surface-bound Al(N(CH3)2)2(acac) on RhAl(110) terminated by both aluminum and rhodium atoms, acac: acetylacetonate by detailed balance with unit sticking on r2SCAN+rVV10//rev-vdW-DF2 (remark: the same calculation in rev-vdW-DF2 missed its lab check on binding energies) => log10 k_des(200 °C) in s⁻¹ -5.9, log10 k_des(300 °C) in s⁻¹ -0.9, log10 k_des(400 °C) in s⁻¹ 2.5
hydrogen-covered silicon (110) surface, reaction H* + H* → H2(g) (recombinative desorption) at two bonded surface atoms (Si-H and Ge-H), slab model with a 1.25 nm² lateral cell by rev-vdW-DF2//r2SCAN+rVV10 (remark: not checked against measurements; other bonds change too; the surface rearranged as it relaxed) => ΔE_rxn (separated products) 1.52 eV, reaction energy to the adsorbed products, before desorption 1.46 eV, energy of desorption of the gaseous product 0.06 eV